Q: What does r²SCAN ΔSCF on r²SCAN+rVV10 geometries give for a Cl atom (bonded to Al) of intact adsorbed AlMe2Cl on α-cristobalite SiO2(101) with 4.9 F per nm² (coverage 0.61 per nm²) (remark: not checked against measurements)?
A: The core-level Cl 2p3/2 binding-energy shift (relative to Cl bonded to Al in gaseous AlMe2Cl) is -0.75 eV, the initial-state part of the Cl 2p3/2 shift (relative to Cl bonded to Al in gaseous AlMe2Cl) is 0.00 eV and the final-state (screening) part of the Cl 2p3/2 shift (relative to Cl bonded to Al in gaseous AlMe2Cl) is -0.75 eV.

Task: estimate the hybrid DFT (HSE06) result for Be_C in diamond (C) (total magnetic moment 3 μB for q = +1 and 2 μB for q = 0) (remark: the spin is unsure).
Answer: transition level above valence band (+1/0) 0.10 eV and transition level below conduction band (+1/0) 5.19 eV

Task: estimate the r²SCAN on r²SCAN+rVV10 geometries result for a free-standing (001) film of 6 cation layers cut from monoclinic (P21/c) HfO2 (with 1 × (3 O replaced by 2 N) on each face per 26 Å² cell) (remark: not checked against measurements).
Answer: surface energy (mean of both faces, relative to the crystal and free NH3 and H2O at 0 K) 5.10 J/m2, energy relative to the bulk monoclinic (P21/c) phase and free NH3 and H2O at 0 K 1398.8 meV per cation, energy change from the bare film (per 3 O replaced by 2 N, taking up NH3 and giving off H2O, negative if favorable) 5.485 eV and magnitude of the difference between its faces' vacuum levels 0.00 eV

Task: estimate the ωB97M(2)//PBE0-D3(BJ) result for the gas-phase reaction ZnEt2(thf) → ZnEt2 + THF (thf: tetrahydrofuran) (remark: not checked against measurements).
Answer: bond dissociation enthalpy at 298 K 32.9 kJ/mol

Q: What does DFT (LDA) give for P42/nmc tetragonal ZrO₂:N (6.25% of anion sites) with charge-compensating V_O (3.12% of O sites) (no applied stress or strain, modeled with a Zr₃₂O₅₈N₄ cell) (remark: not checked against measurements)?
A: The mean optical permittivity is 5.85.

Q: What does HSE06 ΔSCF on r²SCAN+rVV10 geometries give for a surface O atom (bonded to 2 Al, and to Mo of the adsorbate; 0.1 Å below the adsorbate-free surface's top heavy atom; one of 2 alike) beside the adsorbed product of the step O-H* + O-MoF5* → (O)2MoF4* + HF (earlier: MoF6 binds at O-H and loses F as HF) on α-Al₂O₃ (0001) (hydroxylated, bridging OH: 15.3 nm⁻²) (0.73 nm⁻² coverage) (remark: its lab check passed, but had no case like this; the product may have lower forms)?
A: The core-level O 1s binding energy (from the vacuum level of the adsorbate-free surface, calibrated to one measured line) is 534.73 eV and the core-level O 1s binding-energy shift (relative to the substrate's own line) is 0.58 eV.

Q: What does DFT (r2SCAN) give for amorphous W₂C with one added Si atom (starting positions at the largest voids, after relaxation, mean over sites) (remark: not checked against measurements; a learned potential made the glass; the glass settled further at some sites)?
A: The solution energy (against bulk Si) is 0.33 eV.

Q: What does DFT (LDA) give for monoclinic Hf₀.₅Zr₀.₅O₂, space group P21/c, doped with dysprosium (18.8% of cation sites) and containing 4.69% compensating oxygen vacancies (0 GPa, Hf₁₃Zr₁₃Dy₆O₆₁ quasirandom supercell, single configuration) (remark: not checked against measurements; the polar phase is strongly distorted; a more distorted form of the stress-free polar phase is lower)?
A: The energy relative to the polar Pca21 phase is -5.2 meV per formula unit.

Task: estimate the rev-vdW-DF2 result for indium replacing one host atom in the outermost plane of the aluminum (111) surface (remark: this method missed its lab check on pure metals).
Answer: substitution energy (In taken from gaseous InH3 minus 3/2 H2, Al returned to solid Al) -2.16 eV and segregation energy (from the like site 4.7 Å deep, negative if this site is favored) -0.75 eV

Task: estimate the ωB97M-V//r²SCAN+rVV10 result for AlMe2(OiPr) adsorbed on amorphous Si3N4 with 4.3 NH2 and 4.3 NH per nm² (undissociated, 0.86 molecules/nm²) (remark: not checked against measurements; one small patch, and a learned potential made the glass; counts from the monomer, though the vapour can be largely dimers; the surface is metastable, as it has a lower form).
Answer: adsorption energy (negative if bound) -2.00 eV

Task: estimate the RPBE//rev-vdW-DF2 result for the reaction Mo(PF₃)* → Mo* + PF₃* on Si-terminated Mo₃Si(110) (remark: this method puts whole depositions too far uphill).
Answer: reaction energy (each species adsorbed separately) 0.08 eV

Task: estimate the DFT (r2SCAN) result for Si in Fd-3m (under a constant hydrostatic tension of 2 GPa, in tension along [100], other stresses relaxed, stress and strain counted from the hydrostatic state) (remark: not checked against measurements).
Answer: ideal tensile strength (first peak of the true stress) 28.8 GPa and engineering tensile strain at the peak stress 27.5 %

Q: What does DFT (r2SCAN) give for V_O in A-type La₂O₃ (6-fold La-coordinated O site, mean distance 2.73 Å, total magnetic moment 1 μB for q = +1 and 0 μB for q = 0) (remark: such values missed their lab check)?
A: The relaxation energy (charge +1, from the geometry of charge 0) is 0.59 eV, the Huang Rhys factor (charge +1, from the geometry of charge 0) is 16, the effective phonon energy (charge +1, along the +1/0 configuration coordinate) is 25 meV, the relaxation energy (charge 0, from the geometry of charge +1) is 0.58 eV, the Huang Rhys factor (charge 0, from the geometry of charge +1) is 16 and the effective phonon energy (charge 0, along the +1/0 configuration coordinate) is 25 meV.

Task: estimate the PBEsol on r²SCAN geometries result for Pt interstitial migration in WSi₂ in I4/mmm (remark: not checked against measurements; may not be converged with the cell's size).
Answer: solution energy at the highest saddle (against bulk Pt) 7.81 eV

Task: estimate the ωB97M-V//ωB97X-D3(BJ) result for the gas-phase dissociative ionization e⁻ + COBr2 → COBr + Br⁺ + 2 e⁻ (remark: not checked against measurements).
Answer: thermochemical threshold energy at 0 K 13.99 eV

Q: What does optB88-vdW//rev-vdW-DF2 give for the reaction MoCpN(CO)* → MoN(CO)* + (Cp)* on Mo(110) (remark: the same calculation in rev-vdW-DF2 missed its lab check; only an estimate, as no saddle converged)?
A: The activation barrier from the adsorbed reactant is 1.59 eV.

Q: What does r²SCAN+rVV10 give for the reaction Si-C + HBr → Si-Br + H-C of one molecule with one Si-C bond in hydrogenated amorphous silicon carbonitride (SiCN:H) with 39% H (modelled as Si36N22C28H54) (at one 1.87 Å bond picked as typical, with the attacked Si bonded to 1 N and 3 C, and the leaving C to 2 H and 2 Si at angles of 105°, 113° and 117° to the bond, with the molecule beside it, before it reacts) (remark: the glass is a bond-switching model)?
A: The distance from the attacked Si to the leaving C is 1.87 Å, the distance from the attacked Si to the molecule's Br is 6.00 Å, the distance from the molecule's Br to the transferred H is 1.43 Å and the distance from the leaving C to the transferred H is 6.01 Å.

Task: estimate the RPBE on rescaled r²SCAN geometries result for a single O atom inserted into amorphous Ru₇₀Ta₃₀ (average over simulation cells, zero-point energy not included) (remark: not checked against measurements; a most stable site has a host atom moved to another place, and a lower one may have been missed; for H in metallic glasses such barriers are mostly above the measured ones; a learned potential made the glass).
Answer: activation energy of diffusion 1.78 eV

Task: estimate the DLPNO-CCSD(T)/CBS//B3LYP-D4 plus ωB97M-V/SMD solvation with no outer waters and a literature proton hydration energy result for the aqueous equilibrium [Cd(C3H4N2)(H2O)5]²⁺ ⇌ [Cd(C3H3N2)(H2O)5]⁺ + H⁺ (ligand, in any protonation state: pyrazole) (remark: the same calculation in ωB97M-V/SMD missed its lab check; the method's mean absolute error on like measurements is 4.4 log units).
Answer: pKa at 25 °C 9.2

Q: What does HSE06 on r²SCAN geometries give for an In atom (neighbours O at 2.03, 2.12, 2.14, 2.21 and 2.24 Å; nearest metal Zn at 3.04 Å; 4.92 Å from the defect) at an O vacancy holding one H (charge 0; as H on metal; the missing O was bonded to 2 In and 2 Zn; nearest metals In at 2.0 Å, Zn at 2.1 Å, In at 2.2 Å, Zn at 2.3 Å and Zn at 3.0 Å) in amorphous indium zinc oxide with an atomic In:Zn ratio of 1:1 (remark: not checked against measurements; a learned potential made the glass; it may ionize in a larger cell; this method's Ga and In couplings were 30 to 70% too small in two measured radicals; the isotropic part lacks core polarization; this form is never the stable one in HSE06)?
A: The isotropic ¹¹⁵In hyperfine coupling is 91.0 MHz, the principal ¹¹⁵In hyperfine value (smallest in size) is 79.0 MHz, the principal ¹¹⁵In hyperfine value (middle in size) is 81.0 MHz and the principal ¹¹⁵In hyperfine value (largest in size) is 111 MHz.

Task: estimate the transition-state theory on r²SCAN+rVV10 result for bis(ethylcyclopentadienyl)ruthenium adsorbed on a full inhibitor layer of methanethiol (bound by MeSH → CH3S* + ½ H2; 6.1 per nm²), less one molecule per cell, on bare Cu(111) slab (1.48 nm² supercell, gas pressure 10 Pa) (remark: not checked against measurements; the inhibitors move aside, over an unknown barrier; with estimated vibrations).
Answer: log10 of the equilibrium fractional coverage by the intact molecule, ignoring reactions (250 °C) -6.5

Q: What does DFT (r2SCAN) give for S_O in rutile SnO₂ (in the q = 0 charge state) (remark: such values missed their lab check, which had only other elements)?
A: The initial-state Sn 3d binding-energy shift from the perfect crystal (mean over 3 atoms 2.3 Å from the defect's centre) is 0.08 eV.

Q: What does hybrid DFT (HSE06) give for Al on Hf's site next to a vacancy of O in HfZrO4 in Pc (polar orthorhombic phase, Hf and Zr in alternate (001) planes, charge 0, spin 1/2, on the O site with 2 Hf and 2 Zr at a mean 2.19 Å, about C1 symmetry, nucleus: Zr with 6 O at 2.03 to 2.26 Å, 3.52 Å from the atom with the most spin) (remark: hardly checked against measurements for such a metal; the orbital term is left out, and may be large; the isotropic part lacks core polarization)?
A: The axial ⁹¹Zr hyperfine coupling b (A∥ = a + 2b) is -12.9 MHz.

Q: What does harmonic transition-state theory on r²SCAN+rVV10//rev-vdW-DF2 give for the reaction H2O* + Br* → HBr* + OH* on W(110) (remark: the same calculation in rev-vdW-DF2 missed its lab check on barriers)?
A: The log10 of the forward rate constant in s⁻¹ (200 °C, per site at unit coverages) is -1.1, the log10 of the forward rate constant in s⁻¹ (300 °C, per site at unit coverages) is 1.3, the log10 of the forward rate constant in s⁻¹ (400 °C, per site at unit coverages) is 3.0 and the log10 of the backward rate constant in s⁻¹ (300 °C, per site at unit coverages) is 11.4.